Relaxed structures from a DFT study of the reaction O-H* + Fe(iPr-amd)2 → O-Fe(iPr-amd)* + HiPr-amd (first ligand exchange; iPr-amd = N,N'-diisopropylacetamidinato) on α-cristobalite SiO2(101) with 4.9 single silanols per nm²

They can include metastable forms and reference structures, such as a clean host or a free molecule. Learned potentials proposed many of the starting structures, and made any amorphous part.

A slab (C8FeH32N2O64Si32, net moment 4 μB), relaxed in r2SCAN+rVV10 with the first 40 atoms held:
139
Lattice="12.8567 0 0 -2.0524 12.6918 0 0 0 27.5" pbc="T T F"
H 7.08 2.814 6
H 3.353 5.987 6
H -0.375 9.16 6
H 8.755 12.333 6
H 1.73 0.184 6.474
H 10.859 3.357 6.474
H 7.132 6.53 6.474
H 3.405 9.703 6.474
O 5.86 1.102 7.332
O 2.133 4.275 7.332
O 11.262 7.448 7.332
O 7.535 10.621 7.332
Si 6.589 2.542 7.355
Si 2.862 5.715 7.355
Si -0.866 8.888 7.355
Si 8.264 12.061 7.355
Si 2.254 0.295 7.843
O 9.267 0.518 7.773
Si 11.383 3.467 7.843
O 5.539 3.691 7.773
Si 7.656 6.64 7.843
O 1.812 6.864 7.773
Si 3.929 9.813 7.843
O 10.941 10.037 7.773
O 0 2.816 7.898
O 9.129 5.989 7.898
O 5.402 9.162 7.898
O 1.675 12.335 7.898
Si 5.232 0.017 8.345
O 2.383 1.84 8.29
Si 1.505 3.19 8.345
O 11.512 5.013 8.29
Si 10.634 6.363 8.345
O 7.785 8.186 8.29
Si 6.907 9.536 8.345
O 4.058 11.358 8.29
O 7.806 2.577 8.414
O 4.078 5.75 8.414
O 0.351 8.923 8.414
O 9.481 12.096 8.414
Si 9.105 1.719 8.848
O 10.408 2.674 8.865
Si 5.38 4.894 8.855
O 6.682 5.848 8.864
Si 1.65 8.067 8.857
O 2.956 9.017 8.861
Si 10.777 11.236 8.852
O -0.78 12.196 8.864
O 5.271 0.647 9.832
O 1.501 3.811 9.833
O 10.656 7.007 9.823
O 6.929 10.181 9.82
O 8.912 1.14 10.343
O 10.557 10.655 10.341
O 5.207 4.334 10.364
O 1.456 7.509 10.36
O 9.213 5.337 11.237
O 5.478 8.511 11.233
O 1.706 11.69 11.204
Si 4.568 0.389 11.261
O 0.041 2.198 11.334
Si 0.841 3.606 11.283
Si 9.977 6.767 11.26
Si 6.252 9.934 11.257
O 3.588 1.644 11.572
O -0.156 4.829 11.613
O 8.945 7.961 11.591
O 5.224 11.138 11.578
Si 9.373 1.345 11.878
Si 5.676 4.548 11.901
Si 1.926 7.755 11.895
Si 11.064 10.836 11.87
O 10.835 0.704 12.134
O 3.391 7.115 12.132
O -0.329 10.218 12.064
O 7.148 3.946 12.17
O 9.516 2.91 12.253
O 5.763 6.109 12.296
O 2.048 9.308 12.28
O -1.698 12.408 12.257
O 5.708 0.379 12.429
Si 12.381 1.085 12.387
O 2.022 3.622 12.39
Si 8.705 4.299 12.38
O 11.129 6.8 12.396
Si 4.934 7.494 12.38
O 7.413 9.962 12.382
Si 1.194 10.692 12.412
Si 3.353 2.764 12.712
Si -0.391 5.965 12.749
Si 8.724 9.087 12.74
O 8.3 0.592 12.819
O 4.63 3.738 12.838
O 0.876 6.955 12.841
O 10.007 10.066 12.83
Si 5.017 12.233 12.756
O 8.967 4.971 13.843
O 5.132 8.207 13.834
O 1.375 11.409 13.804
O -0.191 1.753 13.862
O 3.093 2.015 14.148
H 9.887 4.964 14.145
O -0.749 5.251 14.173
H 6.036 8.227 14.175
O 8.365 8.37 14.157
H 4.703 10.56 14.205
O 4.87 11.51 14.196
H 8.753 7.507 14.333
H 2.163 1.897 14.383
H -0.233 4.48 14.425
H 6.762 2.098 14.498
H 12.431 1.22 14.628
Fe 4.254 0.124 14.729
H 7.081 4.25 15.393
H 5.345 3.923 15.502
C 6.599 2.154 15.582
N 5.471 1.263 15.818
H 8.738 2.273 15.887
C 6.326 3.632 15.883
H 8.08 0.625 15.968
H -0.886 12.52 16.05
C 7.895 1.666 16.233
H 1.131 1.525 16.597
N 3.612 0.476 16.709
C 1.211 0.484 16.926
C 4.671 1.241 16.896
H 6.363 3.854 16.95
H 7.854 1.742 17.322
H 0.513 10.811 17.396
H 0.36 0.261 17.574
C 2.543 0.26 17.648
C 4.929 1.99 18.175
H 4.391 2.941 18.185
C 0.561 11.534 18.214
H 5.987 2.201 18.3
H 2.595 0.974 18.482
H 1.504 11.381 18.74
H -0.261 11.337 18.905
H 4.591 1.407 19.031

A slab (C8FeH32N2O64Si32), relaxed in r2SCAN+rVV10 with the first 40 atoms held:
139
Lattice="12.8567 0 0 -2.0524 12.6918 0 0 0 27.5" pbc="T T F"
H 7.08 2.814 6
H 3.353 5.987 6
H -0.375 9.16 6
H 8.755 12.333 6
H 1.73 0.184 6.474
H 10.859 3.357 6.474
H 7.132 6.53 6.474
H 3.405 9.703 6.474
O 5.86 1.102 7.332
O 2.133 4.275 7.332
O 11.262 7.448 7.332
O 7.535 10.621 7.332
Si 6.589 2.542 7.355
Si 2.862 5.715 7.355
Si -0.866 8.888 7.355
Si 8.264 12.061 7.355
Si 2.254 0.295 7.843
O 9.267 0.518 7.773
Si 11.383 3.467 7.843
O 5.539 3.691 7.773
Si 7.656 6.64 7.843
O 1.812 6.864 7.773
Si 3.929 9.813 7.843
O 10.941 10.037 7.773
O 0 2.816 7.898
O 9.129 5.989 7.898
O 5.402 9.162 7.898
O 1.675 12.335 7.898
Si 5.232 0.017 8.345
O 2.383 1.84 8.29
Si 1.505 3.19 8.345
O 11.512 5.013 8.29
Si 10.634 6.363 8.345
O 7.785 8.186 8.29
Si 6.907 9.536 8.345
O 4.058 11.358 8.29
O 7.806 2.577 8.414
O 4.078 5.75 8.414
O 0.351 8.923 8.414
O 9.481 12.096 8.414
Si 1.643 8.065 8.844
Si 9.104 1.718 8.861
O 10.407 2.673 8.862
Si 5.378 4.897 8.859
O 6.683 5.847 8.863
O 2.954 9.01 8.867
Si 10.783 11.239 8.853
O -0.776 12.198 8.862
O 5.24 0.626 9.839
O 1.524 3.836 9.821
O 10.635 7.001 9.826
O 7.01 10.13 9.838
O 1.359 7.488 10.325
O 8.902 1.162 10.362
O 5.179 4.398 10.386
O 10.624 10.666 10.355
O 0.038 2.161 11.195
Si 0.829 3.575 11.247
O 9.179 5.323 11.242
O 5.401 8.529 11.169
Si 6.218 9.935 11.22
Si 4.586 0.38 11.294
Si 9.953 6.746 11.259
O 1.689 11.68 11.268
O 5.267 11.203 11.424
O 3.603 1.626 11.621
O -0.197 4.779 11.58
O 8.923 7.953 11.589
Si 1.848 7.673 11.849
Si 9.319 1.342 11.92
Si 5.608 4.607 11.937
Si 11.041 10.891 11.905
O 3.324 7.037 11.992
O 10.82 0.786 12.155
O 7.076 4.011 12.201
O -0.357 10.285 12.241
O 9.404 2.909 12.324
Si 4.824 7.522 12.302
O 2.008 9.229 12.255
O -1.722 12.457 12.28
O 5.722 0.335 12.435
Si 12.37 1.154 12.36
O 1.976 3.576 12.385
Si 8.638 4.322 12.41
O 5.703 6.176 12.371
O 11.11 6.77 12.388
Si 1.21 10.634 12.418
O 7.301 9.858 12.458
Si -0.438 5.886 12.738
O 8.296 0.507 12.84
Si 3.319 2.75 12.751
O 0.834 6.885 12.831
Si 8.714 9.061 12.751
O 9.924 10.124 12.795
Si 5.001 12.128 12.767
O 4.547 3.8 12.851
O 4.895 8.344 13.735
O -0.227 1.883 13.801
O 8.885 5.054 13.848
H 4.225 9.049 13.806
O 1.534 11.26 13.884
O 4.791 11.165 14.001
H 0.685 1.839 14.124
O -0.786 5.143 14.144
H 2.475 11.264 14.126
O 2.962 2.04 14.173
H 9.792 5.036 14.182
H 8.5 7.391 14.24
O 8.5 8.356 14.195
H -0.467 4.239 14.256
H 8.553 12.134 14.313
H 3.402 1.211 14.385
Fe 6.297 9.868 14.518
C 8.446 12.061 15.4
H 9.002 0.929 15.526
H 10.673 1.518 15.474
H 10.151 10.735 15.57
N 7.481 10.992 15.586
H 10.559 12.459 15.644
C 10.019 0.742 15.877
C 9.829 11.705 15.95
N 6.016 9.629 16.42
H 4.386 8.445 16.576
C 6.867 10.619 16.703
H 10.034 0.828 16.964
H 3.69 10.804 17.027
H 9.836 11.661 17.041
C 4.969 9.074 17.259
C 4.007 10.123 17.82
H 6.176 7.398 17.908
C 7.054 11.249 18.053
H 6.415 12.13 18.144
H 3.119 9.641 18.235
H 8.084 11.57 18.192
C 5.503 8.136 18.345
H 4.466 10.713 18.615
H 4.677 7.609 18.828
H 6.792 10.557 18.849
H 6.048 8.675 19.122

A slab (C8FeH32N2O64Si32, net moment 4 μB), relaxed in r2SCAN+rVV10 with the first 40 atoms held:
139
Lattice="12.8567 0 0 -2.0524 12.6918 0 0 0 27.5" pbc="T T F"
H 7.08 2.814 6
H 3.353 5.987 6
H -0.375 9.16 6
H 8.755 12.333 6
H 1.73 0.184 6.474
H 10.859 3.357 6.474
H 7.132 6.53 6.474
H 3.405 9.703 6.474
O 5.86 1.102 7.332
O 2.133 4.275 7.332
O 11.262 7.448 7.332
O 7.535 10.621 7.332
Si 6.589 2.542 7.355
Si 2.862 5.715 7.355
Si -0.866 8.888 7.355
Si 8.264 12.061 7.355
Si 2.254 0.295 7.843
O 9.267 0.518 7.773
Si 11.383 3.467 7.843
O 5.539 3.691 7.773
Si 7.656 6.64 7.843
O 1.812 6.864 7.773
Si 3.929 9.813 7.843
O 10.941 10.037 7.773
O 0 2.816 7.898
O 9.129 5.989 7.898
O 5.402 9.162 7.898
O 1.675 12.335 7.898
Si 5.232 0.017 8.345
O 2.383 1.84 8.29
Si 1.505 3.19 8.345
O 11.512 5.013 8.29
Si 10.634 6.363 8.345
O 7.785 8.186 8.29
Si 6.907 9.536 8.345
O 4.058 11.358 8.29
O 7.806 2.577 8.414
O 4.078 5.75 8.414
O 0.351 8.923 8.414
O 9.481 12.096 8.414
Si 1.647 8.064 8.849
Si 9.105 1.72 8.858
O 10.407 2.675 8.861
Si 5.377 4.893 8.851
O 6.679 5.85 8.865
O 2.954 9.014 8.865
Si 10.784 11.24 8.853
O -0.776 12.199 8.861
O 5.236 0.659 9.821
O 1.519 3.837 9.822
O 10.65 7.014 9.817
O 6.949 10.121 9.85
O 1.419 7.476 10.336
O 8.915 1.173 10.364
O 5.177 4.337 10.356
O 10.627 10.672 10.357
O 0.01 2.21 11.23
O 9.124 5.396 11.219
Si 9.937 6.799 11.24
Si 4.559 0.434 11.265
Si 0.818 3.614 11.251
O 5.344 8.619 11.316
Si 6.222 9.989 11.28
O 1.697 11.719 11.255
O 8.933 8.03 11.536
O 5.303 11.284 11.506
O 3.548 1.662 11.572
O -0.191 4.835 11.565
Si 9.341 1.41 11.912
Si 5.614 4.564 11.897
Si 1.864 7.704 11.873
Si 11.045 10.918 11.904
O 3.327 7.06 12.121
O 10.814 0.808 12.189
O 7.085 3.977 12.177
O 2.007 9.27 12.218
O -0.348 10.329 12.242
O 9.468 2.988 12.259
O 5.713 6.14 12.269
O -1.72 12.491 12.255
O 5.706 0.46 12.394
Si 12.365 1.178 12.382
O 1.965 3.619 12.394
Si 8.635 4.361 12.375
O 11.082 6.797 12.383
Si 4.854 7.5 12.367
Si 1.222 10.671 12.406
O 7.335 9.906 12.477
Si 3.299 2.765 12.731
Si -0.452 5.933 12.729
O 4.55 3.789 12.837
O 0.808 6.944 12.835
Si 8.73 9.089 12.753
O 9.94 10.157 12.805
Si 4.986 12.29 12.769
O 8.278 0.659 12.86
O -0.229 1.872 13.839
O 8.864 5.083 13.824
O 5.093 8.191 13.844
O 1.557 11.308 13.865
O 2.954 2.031 14.145
O -0.799 5.178 14.13
H 8.612 7.324 14.119
H 2.496 11.284 14.118
O 4.72 11.434 14.077
H 0.687 1.835 14.152
H -0.465 4.281 14.247
H 9.771 5.057 14.163
O 8.601 8.289 14.153
H 3.387 1.192 14.333
H 8.626 12.148 14.546
H 5.036 7.631 14.626
Fe 5.994 10.15 14.672
H 10.814 11.998 15.229
H 10.285 10.327 15.447
C 8.692 11.815 15.588
N 7.661 10.789 15.682
H 6.73 6.698 15.81
C 10.142 11.35 15.797
H 9.414 0.705 16.233
H 11.134 1.139 16.275
C 10.416 0.336 16.458
N 6.265 9.285 16.482
C 7.404 9.968 16.688
H 4.805 7.921 16.809
H 10.458 11.411 16.84
C 6.653 6.861 16.888
C 5.815 8.106 17.204
H 6.213 5.969 17.34
H 7.671 6.963 17.267
H 10.455 0.074 17.519
C 8.246 9.829 17.925
H 9.16 10.405 17.853
H 8.508 8.787 18.106
C 5.624 8.278 18.714
H 7.682 10.178 18.79
H 5.127 9.225 18.931
H 5.002 7.468 19.101
H 6.569 8.249 19.256

A slab (C8FeH32N2O64Si32, net moment 4 μB), relaxed in r2SCAN+rVV10 with the first 40 atoms held:
139
Lattice="12.8567 0 0 -2.0524 12.6918 0 0 0 27.5" pbc="T T F"
H 7.08 2.814 6
H 3.353 5.987 6
H -0.375 9.16 6
H 8.755 12.333 6
H 1.73 0.184 6.474
H 10.859 3.357 6.474
H 7.132 6.53 6.474
H 3.405 9.703 6.474
O 5.86 1.102 7.332
O 2.133 4.275 7.332
O 11.262 7.448 7.332
O 7.535 10.621 7.332
Si 6.589 2.542 7.355
Si 2.862 5.715 7.355
Si -0.866 8.888 7.355
Si 8.264 12.061 7.355
Si 2.254 0.294 7.843
O 9.266 0.518 7.774
Si 11.383 3.467 7.843
O 5.539 3.691 7.774
Si 7.656 6.64 7.843
O 1.812 6.864 7.774
Si 3.929 9.813 7.843
O 10.942 10.037 7.774
O 0 2.816 7.898
O 9.129 5.989 7.898
O 5.402 9.162 7.898
O 1.675 12.335 7.898
Si 5.232 0.017 8.345
O 2.383 1.84 8.29
Si 1.505 3.19 8.345
O 11.512 5.013 8.29
Si 10.634 6.363 8.345
O 7.785 8.186 8.29
Si 6.907 9.536 8.345
O 4.058 11.358 8.29
O 7.806 2.577 8.414
O 4.078 5.75 8.414
O 0.351 8.923 8.414
O 9.48 12.096 8.414
Si 5.381 4.896 8.849
Si 9.107 1.719 8.852
O 10.407 2.676 8.865
O 6.681 5.852 8.862
Si 1.649 8.063 8.852
O 2.952 9.019 8.862
Si 10.779 11.236 8.854
O -0.777 12.194 8.863
O 5.222 0.655 9.831
O 1.522 3.821 9.829
O 10.654 7.007 9.823
O 6.928 10.191 9.819
O 1.461 7.449 10.333
O 10.573 10.655 10.346
O 8.926 1.144 10.355
O 5.215 4.336 10.354
O 9.195 5.351 11.243
O 5.448 8.537 11.214
Si 4.535 0.438 11.278
O 0.05 2.171 11.254
Si 0.842 3.585 11.268
Si 9.981 6.77 11.262
Si 6.251 9.941 11.253
O 1.695 11.725 11.279
O 3.569 1.679 11.639
O -0.176 4.802 11.585
O 8.958 7.974 11.593
O 5.23 11.147 11.6
Si 9.399 1.361 11.89
Si 5.672 4.577 11.888
Si 1.928 7.703 11.865
Si 11.073 10.853 11.878
O 3.401 7.088 12.132
O -0.327 10.218 12.1
O 10.86 0.749 12.169
O 7.133 3.954 12.181
O 2.054 9.269 12.177
O -1.672 12.423 12.244
O 9.5 2.926 12.264
O 5.803 6.145 12.257
O 5.729 0.456 12.391
Si 12.419 1.11 12.387
O 1.982 3.61 12.412
Si 8.689 4.315 12.386
O 11.135 6.788 12.395
Si 4.936 7.504 12.36
O 7.403 9.956 12.388
Si 1.214 10.641 12.416
Si -0.392 5.927 12.733
Si 8.731 9.099 12.739
Si 5.003 12.291 12.712
O 8.328 0.582 12.831
Si 3.339 2.808 12.79
O 4.597 3.828 12.824
O 0.878 6.919 12.822
O 10.001 10.091 12.83
O 5.157 8.223 13.813
O -0.193 1.77 13.858
O 8.949 4.986 13.852
O 1.473 11.207 13.866
H 9.871 4.976 14.148
H 0.707 1.701 14.204
O -0.747 5.201 14.151
H 6.064 8.185 14.15
O 8.372 8.375 14.156
H 4.851 10.625 14.226
O 4.661 11.572 14.163
O 3.072 2.181 14.25
H 6.465 2.308 14.285
H -0.322 4.355 14.332
H 8.764 7.512 14.324
H 3.861 1.866 14.772
Fe 2.628 12.112 14.991
H 6.74 4.433 15.244
C 6.386 2.315 15.377
H 5.038 4.022 15.487
H 7.985 0.864 15.613
H 8.527 2.547 15.553
N 5.325 1.339 15.656
C 6.058 3.759 15.769
C 7.745 1.881 15.925
H 6.184 3.938 16.837
H 0.585 10.428 16.768
C 4.844 1.043 16.873
N 2.129 12.583 16.875
H 1.491 0.019 16.954
H 7.77 1.918 17.017
C 1.048 10.615 17.741
H 1.999 10.081 17.772
C 1.983 0.169 17.917
C 1.261 12.11 17.936
H 4.395 2.813 17.972
H 2.132 1.241 18.058
C 4.99 1.906 18.09
H 6.025 2.214 18.225
H 0.396 10.21 18.516
H -0.733 12.499 18.706
H 1.74 12.262 18.914
H 4.657 1.389 18.987

A slab (C8FeH32N2O64Si32, net moment 4 μB), relaxed in r2SCAN+rVV10 with the first 40 atoms held:
139
Lattice="12.8567 0 0 -2.0524 12.6918 0 0 0 27.5" pbc="T T F"
H 7.08 2.814 6
H 3.353 5.987 6
H -0.375 9.16 6
H 8.755 12.333 6
H 1.73 0.184 6.474
H 10.859 3.357 6.474
H 7.132 6.53 6.474
H 3.405 9.703 6.474
O 5.86 1.102 7.332
O 2.133 4.275 7.332
O 11.262 7.448 7.332
O 7.535 10.621 7.332
Si 6.589 2.542 7.355
Si 2.862 5.715 7.355
Si -0.866 8.888 7.355
Si 8.264 12.061 7.355
Si 2.254 0.294 7.843
O 9.266 0.518 7.774
Si 11.383 3.467 7.843
O 5.539 3.691 7.774
Si 7.656 6.64 7.843
O 1.812 6.864 7.774
Si 3.929 9.813 7.843
O 10.942 10.037 7.774
O 0 2.816 7.898
O 9.129 5.989 7.898
O 5.402 9.162 7.898
O 1.675 12.335 7.898
Si 5.232 0.017 8.345
O 2.383 1.84 8.29
Si 1.505 3.19 8.345
O 11.512 5.013 8.29
Si 10.634 6.363 8.345
O 7.785 8.186 8.29
Si 6.907 9.536 8.345
O 4.058 11.358 8.29
O 7.806 2.577 8.414
O 4.078 5.75 8.414
O 0.351 8.923 8.414
O 9.48 12.096 8.414
Si 1.641 8.061 8.841
Si 9.108 1.72 8.851
O 10.408 2.676 8.865
Si 5.379 4.896 8.852
O 6.681 5.85 8.863
O 2.952 9.01 8.867
Si 10.784 11.237 8.854
O -0.776 12.199 8.862
O 5.235 0.652 9.835
O 1.548 3.837 9.818
O 10.659 7.006 9.823
O 6.916 10.157 9.842
O 1.355 7.424 10.293
O 8.943 1.142 10.355
O 5.206 4.346 10.362
O 10.625 10.656 10.351
O 0.15 2.104 11.2
O 9.267 5.307 11.247
Si 4.597 0.369 11.292
Si 0.894 3.541 11.255
Si 10.033 6.736 11.279
O 5.52 8.465 11.275
Si 6.319 9.87 11.314
O 1.823 11.62 11.261
O -0.165 4.706 11.609
O 3.588 1.558 11.71
O 9.006 7.921 11.655
O 5.288 11.055 11.729
O 3.412 6.916 11.841
Si 1.938 7.579 11.786
Si 9.466 1.34 11.875
Si 5.701 4.532 11.892
Si -1.693 10.831 11.874
O 10.938 0.729 12.11
O 7.175 3.913 12.108
O -0.232 10.188 12.082
O 2.132 9.129 12.166
O 9.549 2.896 12.285
O 5.805 6.083 12.346
Si 4.876 7.403 12.32
O -1.581 12.398 12.264
O 5.805 0.41 12.388
Si 12.494 1.079 12.352
O 2.049 3.57 12.381
Si 8.719 4.28 12.378
O 11.215 6.746 12.381
O 7.496 9.888 12.419
Si 1.331 10.532 12.387
Si -0.351 5.847 12.745
O 8.433 0.528 12.83
Si 3.376 2.746 12.802
O 4.663 3.724 12.829
O 0.954 6.801 12.812
Si 8.846 9.064 12.798
O 10.097 10.082 12.829
Si 5.081 12.275 12.757
O -0.144 1.787 13.809
O 8.895 4.958 13.848
O 4.844 8.056 13.811
O 1.671 11.055 13.837
H 4.105 8.648 13.984
H 0.761 1.757 14.152
O -0.701 5.138 14.17
H 9.805 5.053 14.164
O 3.041 2.187 14.281
H -0.389 4.233 14.287
H 8.347 7.533 14.34
O 8.729 8.413 14.273
O 4.703 11.729 14.276
H 6.175 2.81 14.53
H 5.359 11.218 14.759
H 3.763 1.873 14.873
H 7.378 1.595 14.988
Fe 2.568 12.128 15.032
C 6.807 2.455 15.344
H -0.496 10.773 15.397
H -1.2 12.384 15.534
H 7.514 3.247 15.592
C -0.932 11.488 16.096
N 4.942 1.121 16.16
H 11.013 11.057 16.514
C 5.977 2.074 16.558
N 1.274 12.366 16.608
H 5.502 2.99 16.936
C 3.935 0.77 16.998
C 0.07 11.815 17.2
H 7.36 0.59 17.285
H 0.884 9.825 17.349
C 6.869 1.494 17.654
H 7.642 2.208 17.946
H -0.384 12.551 17.876
H 2.528 2.026 17.983
C 0.423 10.566 18.005
C 3.505 1.581 18.185
H 4.202 2.383 18.409
H -0.471 10.124 18.449
H 6.297 1.225 18.544
H 1.13 10.8 18.803
H 3.398 0.947 19.066
